* rhombohedral MgSn4Se5 (R-3m): PET-OMat-S (machine-learned potential) VRH shear modulus G 22.95 GPa, VRH Young's modulus 59.60 GPa, C11 73.78 GPa, C12 29.72 GPa, C13 40.96 GPa, C33 73.83 GPa
* Mg3ZnO4 (Cmmm): PET-OMat-S (machine-learned potential) VRH shear modulus G 97.23 GPa, VRH Young's modulus 240.4 GPa, Poisson's ratio (Hill) 0.236, longitudinal wave speed cL in a polycrystal 8.098 km s⁻¹, S-wave velocity of the polycrystalline material 4.760 km s⁻¹, θD from elastic constants 734.4 K
* cubic Ca8Co (Fm-3m): GGA-PBEsol VRH shear modulus G 9.53 GPa, VRH Young's modulus 24.49 GPa, C11 25.99 GPa, C12 15.39 GPa, C44 14.12 GPa, Poisson's ratio (Hill) 0.284
* monoclinic Sn2CdO2I2 (C2/m), lattice fixed to that of Pb2CdO2I2: rVV10 VRH shear modulus G 12.72 GPa, VRH Young's modulus 32.56 GPa, Poisson's ratio (Hill) 0.279
* tetragonal Co3NiCu2 (P4mm): PET-OMat-S (machine-learned potential) VRH shear modulus G 75.17 GPa, VRH Young's modulus 196.5 GPa, C11 304.8 GPa, C12 70.61 GPa, C13 138.4 GPa, C33 223.3 GPa
* tetragonal Ba7FeBi2O2 (I4/mmm): MACE-MPA-0 (machine-learned potential) VRH shear modulus G 12.50 GPa, VRH Young's modulus 31.89 GPa, C11 46.04 GPa, C12 14.20 GPa, C13 14.97 GPa, C33 34.42 GPa
* monoclinic YCoIn (C2/m): PET-OMat-S (machine-learned potential) VRH shear modulus G 33.71 GPa, VRH Young's modulus 87.68 GPa, Poisson's ratio (Hill) 0.300, longitudinal wave speed cL in a polycrystal 4.129 km s⁻¹, S-wave velocity of the polycrystalline material 2.205 km s⁻¹, θD from elastic constants 265.9 K
* tetragonal LaZr2Ir2 (I4/mmm): PET-OMat-S (machine-learned potential) VRH shear modulus G 29.30 GPa, VRH Young's modulus 81.30 GPa, C11 179.5 GPa, C12 96.79 GPa, C13 92.60 GPa, C33 162.4 GPa
* tetragonal PbMgPF (P4/nmm): DFT-LDA VRH shear modulus G 26.43 GPa, VRH Young's modulus 69.69 GPa, C11 121.9 GPa, C12 42.46 GPa, C13 47.08 GPa
* trigonal CdGeTeO6 (P312): SevenNet-l3i5 (machine-learned potential) VRH shear modulus G 46.56 GPa, VRH Young's modulus 122.5 GPa, C11 243.6 GPa, C12 117.0 GPa, C13 57.77 GPa, C33 124.4 GPa
* rhombohedral RbLaSe2 (R-3m), lattice fixed to that of RbLaS2: PET-OMAD-S (machine-learned potential) VRH shear modulus G 20.72 GPa, VRH Young's modulus 54.86 GPa, C11 80.46 GPa, C12 33.72 GPa, C13 38.48 GPa, C33 86.43 GPa
* K2CdTiO4 (I-4): r²SCAN VRH shear modulus G 12.93 GPa, VRH Young's modulus 35.45 GPa, C11 107.1 GPa, C12 34.88 GPa, C13 45.87 GPa
* hexagonal Sn2ZnN (P63/mmc): GGA-PBEsol VRH shear modulus G 22.18 GPa, VRH Young's modulus 59.89 GPa, C11 98.90 GPa, C12 63.69 GPa, C13 50.25 GPa, C33 81.59 GPa
* tetragonal Ni5PdAl2 (I4/mmm): EAM (force field) VRH shear modulus G 33.84 GPa, VRH Young's modulus 89.81 GPa, C11 138.4 GPa, C12 40.75 GPa, C13 77.09 GPa, C33 113.1 GPa
* Nb4Ag3 (P6/mmm): PET-MAD-S 1.6 (machine-learned potential) VRH shear modulus G 28.06 GPa, VRH Young's modulus 78.17 GPa, C11 228.8 GPa, C12 131.5 GPa, C13 92.55 GPa, C33 113.9 GPa
* Sn3PdNi12 (P4/mmm): MACE-MPA-0 (machine-learned potential) VRH shear modulus G 79.26 GPa, VRH Young's modulus 206.2 GPa, C11 250.1 GPa, C12 135.3 GPa, C13 137.3 GPa, C33 231.9 GPa